Computed values

At the PBE0@PBE level, the (0 1 0) face of Al1 Ga1 In1 P3 in Cm (8.0 Å film) shows a calculated minimum vertical band gap of 2.996 eV.